{"formula": "PdTl2", "sg": "I4/mcm", "case": "(101) surface", "xc": "r²SCAN+rVV10", "vacuum work function [eV]": 4.01}
{"formula": "hexagonal Mo2CBi2", "sg": "P6_3/mmc", "case": "(0001) slab", "xc": "r²SCAN", "vacuum work function [eV]": 3.96}
{"formula": "CaScAu2", "sg": "Fm-3m", "case": "(110) surface", "xc": "r²SCAN+rVV10", "vacuum work function [eV]": 3.27}
{"formula": "L12 YPt3", "sg": "Pm-3m", "case": "(111) surface", "xc": "GGA-PBE", "vacuum work function [eV]": 4.37}
{"formula": "tetragonal Au3Sc4BaSb", "sg": "P4/nmm", "case": "(001) slab", "xc": "r²SCAN", "vacuum work function [eV]": 1.99}
{"formula": "orthorhombic NbSiS", "sg": "Immm", "case": "(103) slab", "xc": "GGA-PBE", "vacuum work function [eV]": 4.56}
{"formula": "monoclinic Cu4Cs3Se4", "sg": "P2/m", "case": "(101) slab", "xc": "GGA-PBE", "vacuum work function [eV]": 3.33}
{"formula": "ZrNiSi", "sg": "Pnma", "case": "(201) surface, no spin", "xc": "r²SCAN", "vacuum work function [eV]": 3.75}
{"formula": "BaRhGe", "sg": "Pnma", "case": "(101) surface", "xc": "r²SCAN", "vacuum work function [eV]": 1.81}
{"formula": "hexagonal Mo5N6", "sg": "P6_3/mcm", "case": "(10-12) slab", "xc": "r²SCAN", "vacuum work function [eV]": 4.33}
{"formula": "orthorhombic RhTiAs", "sg": "Pnma", "case": "(101) slab", "xc": "r²SCAN", "vacuum work function [eV]": 3.93}
{"formula": "tetragonal AlLaGe", "sg": "I4_1md", "case": "(110) slab", "xc": "r²SCAN", "vacuum work function [eV]": 3.50}
{"formula": "hexagonal Pb3Y3Ca2", "sg": "P6_3/mcm", "case": "(0001) slab", "xc": "GGA-PBE", "vacuum work function [eV]": 2.98}
{"formula": "CaBeSi", "sg": "P63/mmc", "case": "(10-10) surface", "xc": "r²SCAN", "vacuum work function [eV]": 3.50}
{"formula": "Mo2N", "sg": "I41/amd", "case": "(001) surface", "experiment": "Mo2N (phase not stated): work function = 5.33 eV", "xc": "r²SCAN+rVV10", "vacuum work function [eV]": 3.81}
{"formula": "tetragonal RhY2", "sg": "I4/mcm", "case": "(110) slab", "xc": "GGA-PBE", "vacuum work function [eV]": 2.96}
{"formula": "tetragonal Ni2LaGe2", "sg": "I4/mmm", "case": "(103) slab, spin polarisation off", "xc": "r²SCAN", "vacuum work function [eV]": 3.81}
{"formula": "tetragonal Ti2La2Ge2H3", "sg": "I4/mmm", "case": "(001) slab", "xc": "r²SCAN+rVV10", "vacuum work function [eV]": 3.38}
{"formula": "Th2SbN2", "sg": "I4/mmm", "case": "(001) surface", "xc": "r²SCAN", "vacuum work function [eV]": 5.19}
{"formula": "orthorhombic Cu4Dy3Ge4", "sg": "Immm", "case": "(114) slab", "xc": "r²SCAN", "vacuum work function [eV]": 3.99}
{"formula": "orthorhombic PdYGe2", "sg": "Immm", "case": "(103) slab", "xc": "r²SCAN", "vacuum work function [eV]": 4.02}
{"formula": "monoclinic InPtPd", "sg": "C2/m", "case": "(310) slab", "xc": "r²SCAN", "vacuum work function [eV]": 4.76}
{"formula": "W", "sg": "Im-3m", "case": "(110) surface", "experiment": "work function = 5.25 eV ((110) face, clean surface before Cs exposure)", "xc": "GGA-PBE", "vacuum work function [eV]": 4.79}
{"formula": "monoclinic PtBa3N", "sg": "P2_1/c", "case": "(100) slab", "xc": "r²SCAN+rVV10", "vacuum work function [eV]": 2.44}
{"formula": "cubic PbY3", "sg": "Pm-3m", "case": "(111) slab", "xc": "GGA-PBE", "vacuum work function [eV]": 3.44}
{"formula": "TaW", "sg": "P4/nmm", "case": "(101) surface", "xc": "GGA-PBE", "vacuum work function [eV]": 4.34}
{"formula": "hexagonal AuPt4IrHf2", "sg": "P-62m", "case": "(10-10) slab", "xc": "r²SCAN", "vacuum work function [eV]": 4.97}
{"formula": "tetragonal TlOs2P2", "sg": "I4/mmm", "case": "(001) slab", "xc": "r²SCAN+rVV10", "vacuum work function [eV]": 3.87}
{"formula": "hexagonal YLa", "sg": "P6_3/mmc", "case": "(10-12) slab", "xc": "GGA-PBE", "vacuum work function [eV]": 3.03}
{"formula": "tetragonal AlPa3", "sg": "I4/mmm", "case": "(100) slab", "xc": "r²SCAN+rVV10", "vacuum work function [eV]": 3.62}
{"formula": "AlB2-type Ga2Ba", "case": "(10-12) slab", "xc": "GGA-PBE", "vacuum work function [eV]": 2.52}
{"formula": "orthorhombic BaLi2Ge", "sg": "Pmmn", "case": "(111) slab", "xc": "GGA-PBE", "vacuum work function [eV]": 2.74}